First-principles data

[PBEsol] ordered Mo0.5W0.5V2 (space group F-43m): softest optical mode frequency at q = 0 (negative if unstable) = 163.4 cm^-1
[PBEsol] Hg2PbTeSSe (space group P21): softest optical mode frequency at q = 0 (negative if unstable) = 15.24 cm^-1
[HSE06] K2LiAgThO4 (space group Cm): softest optical mode frequency at q = 0 (negative if unstable) = 63.63 cm^-1
[HSE06] rock-salt PbSe (space group Fm-3m), -3.6% uniaxial strain along [111], other dimensions held: softest optical mode frequency at q = 0 (negative if unstable) = 44.55 cm^-1
[PBEsol] Ag2Ni3Co (space group P2/m), on the lattice of CoNi3Cu2: softest optical mode frequency at q = 0 (negative if unstable) = 97.73 cm^-1
[r2SCAN] fluorite ThO2, -1.5% uniaxial strain along [111]: softest optical mode frequency at q = 0 (negative if unstable) = 271.9 cm^-1, lattice thermal conductivity (κxx + κyy + κzz)/3 at 300 K = 16.31 W/m·K, κph(300 K) perpendicular to the c axis = 15.90 W/m·K, c-axis component of the lattice thermal conductivity tensor at 300 K = 17.13 W/m·K, κl,avg (300 K, no isotope scattering) = 16.33 W/m·K; vs measured: unstrained ThO2 (Fm-3m): thermal conductivity 10 W/(m K), thermal conductivity 13 W/(m K) (300 K, sample density 9.1 g/cm3); unstrained ThO2 (cubic, Fm-3m): thermal conductivity 10 W/(m K) (ceramic, 293 K)
[PBEsol] KGeAs (space group R3m): softest optical mode frequency at q = 0 (negative if unstable) = 91.34 cm^-1
[PBEsol] Al7Ru (space group P2/m): softest optical mode frequency at q = 0 (negative if unstable) = 106.2 cm^-1
[PET-MAD-S 1.6+D3(BJ) (machine-learned potential)] MgLiKTe2 (space group I-4m2): softest optical mode frequency at q = 0 (negative if unstable) = 70.07 cm^-1
[PBEsol+D3(BJ)-ATM] CdBeO2 (space group P-4m2): softest optical mode frequency at q = 0 (negative if unstable) = 160.8 cm^-1
[r2SCAN+D3(BJ)-ATM] SnC (space group P42/mnm), +1% uniaxial strain along [001]: softest optical mode frequency at q = 0 (negative if unstable) = 47.74 cm^-1
[rVV10] ordered WS0.75Se1.25 (space group P3m1): softest optical mode frequency at q = 0 (negative if unstable) = 15.00 cm^-1
[r2SCAN] Al6As5Sb (space group C222): softest optical mode frequency at q = 0 (negative if unstable) = 85.72 cm^-1, lattice thermal conductivity (κxx + κyy + κzz)/3 at 300 K = 50.53 W/m·K, κl,avg (300 K, no isotope scattering) = 51.18 W/m·K
[r2SCAN] delafossite AlAgO2 (space group R-3m), at 1.5 GPa: softest optical mode frequency at q = 0 (negative if unstable) = 95.73 cm^-1, lattice thermal conductivity (κxx + κyy + κzz)/3 at 300 K = 48.87 W/m·K, κph(300 K) perpendicular to the c axis = 52.25 W/m·K, c-axis component of the lattice thermal conductivity tensor at 300 K = 42.09 W/m·K, κl,avg (300 K, no isotope scattering) = 49.48 W/m·K
[PBEsol+SOC] Al2BaS4 (space group I422): softest optical mode frequency at q = 0 (negative if unstable) = 45.68 cm^-1
[vdW-DF2] ordered Sr0.25Ca0.75S (space group P4/mmm), +1.5% uniaxial strain along [110]: softest optical mode frequency at q = 0 (negative if unstable) = 71.44 cm^-1